Y2Al2Ge3 (C2/m, No. 12); HSE; calculated bandgap energy 0.00 eV
YPt2Al4 (Pnma); r²SCAN; elastic tensor component C11 211 GPa; elastic tensor component C12 77.7 GPa; elastic tensor component C13 99.3 GPa; elastic tensor component C22 249 GPa; elastic tensor component C23 95.8 GPa; elastic tensor component C33 163 GPa
Ru3Ir (Pmmn, No. 59); r²SCAN; number of 4d electrons per ruthenium atom in filled states 7.1; Ru 4d-band center vs. EF (occupied states) -3.42 eV; number of 5d electrons per iridium atom in filled states 7.8; Ir 5d-band center vs. EF (occupied states) -4.07 eV
NbWSeS3 (Pm, No. 6); r2SCAN+rVV10; product of resistivity and electron mean free path along the least favourable axis 763 ×10⁻¹⁶ Ω m²
Tl3Mn2GeCl9 (P-3m1, No. 164); r2SCAN+U+rVV10; Mn–Cl nearest-neighbor distance 2.49 Å; Ge–Cl nearest-neighbor distance 2.59 Å; Tl–Cl nearest-neighbor distance 3.56 Å
RbNbOI4 (C2, No. 5); r2SCAN+rVV10 shifted to the HSE06 gap; refractive index nb at 589 nm 2.29; principal refractive index at 589 nm (3° from a) 3.26; refractive index at 589 nm for light polarized nearly perpendicular to the ab plane 3.09
La4PdGe (Pmmn); r²SCAN; interband contribution to ε2 at 0.5 eV 79; interband contribution to ε2 at 0.75 eV 52; interband contribution to ε2 at 1 eV 45; interband contribution to ε2 at 1.25 eV 36; interband contribution to ε2 at 1.5 eV 25; interband contribution to ε2 at 2 eV 20
MgPuBr6 (P-31m); r2SCAN+rVV10; zz component of the Mg electric-field-gradient tensor in its principal axis system -0.42 ×10²¹ V/m²; EFG asymmetry parameter η at the Mg site 0.00; absolute value of eQV_zz/h at the magnesium nucleus 2.02 MHz; frequency of the uppermost Mg NQR line 0.606 MHz; zz component of the Br electric-field-gradient tensor in its principal axis system -15.3 ×10²¹ V/m²; EFG asymmetry parameter η at the Br site 0.72
SrNiCoF6 (P-31c, No. 163); r2SCAN+U; band-gap shift per unit pressure -10.3 meV/GPa; calculated derivative of the band gap with respect to ln V 0.78 eV; calculated V(∂Eg^dir/∂V) 0.80 eV; d(log moment)/d(log volume) -0.01; inverse volume compressibility 75.9 GPa
Sr2Cu2ZnO2Se2 (I4/mmm); r²SCAN; shear modulus G 38.5 GPa; Young's modulus (Y) 99.7 GPa; Poisson's coefficient ν 0.30; density 6.12 g/cc; inverse volume compressibility 77.4 GPa; universal anisotropy 0.54
Rb3KTl2I6 (C2/m, No. 12); HSE; calculated bandgap energy 4.20 eV
BaSm2S4 (Pnma, No. 62); r2SCAN+rVV10 shifted to the HSE06 gap; RI at 589 nm (along a) 2.46; refractive index nb at 589 nm 2.52; refractive index along the c axis at 589 nm 2.51
2H-copper scandium oxide; r²SCAN; mh* (ab plane) 2.4 m_e; c-axis hole mass mh,c 11 m_e
Mo3S7Cl4 (P2_1/c, No. 14); r2SCAN + spin-orbit coupling; valence-band spin splitting 0.00 meV; k-linear spin-splitting coefficient of the valence band 0.00 eV Å; spin splitting ΔCB 0.00 meV; conduction-band spin-splitting constant α 0.00 eV Å
HgFe2Br6Cl2 (P-3); r2SCAN+U+rVV10; net magnetization 0.00 Bohr magnetons per atom
lithium indium pyrophosphate (P2_1, No. 4); GW (G0W0@r2SCAN); calculated bandgap energy 7.78 eV